Simulation summary

1. bare (100) face of TiN, F atom (in FS; bonded to S) of reacted SF4 (split into FS (on Ti) and 3 × F (on Ti)), at a coverage of 0.86/nm²: r2SCAN+rVV10 (remark: other products may be lower) bond distance R(F–S) 1.66 Å, height z (z = 0 at the top heavy atom of the adsorbate-free surface) 3.0 Å